Crystal & Space group & System & Functional & Computed band gap [eV] \\
\hline
Zn4SeS2Te & I-4 & +2% biaxial strain in the (100) plane & HISS & 2.9 \\
AlB$_5$N$_6$ & P3m1, trigonal & under biaxial strain of +0.75% in the (0001) plane & optB86b-vdW & 3.6 \\